First-principles data

chalcopyrite silver gallium telluride, P replacing Ga, 1 of 8 replaced; r²SCAN; substitution energy E_sub: 2.55 eV
niobium tungsten sulfide (NbWS₄) (Cm), Ta replacing Nb (site 1 of 2), 1 of 6 replaced; r²SCAN (remark: doubtful: it includes the strain energy of another functional's geometry); substitution energy E_sub: 0.00 eV
tantalum boride (Ta₃B₄) (Immm), S replacing B (3-fold site), 1 of 20 replaced; optPBE-vdW (remark: doubtful: it includes the strain energy of another functional's geometry); substitution energy E_sub: 5.23 eV
Ag₂GeTe₃ (Cc), Si replacing Ge, 1 of 6 replaced; MACE-MPA-0+D3(BJ) (machine-learned potential); substitution energy E_sub: -0.01 eV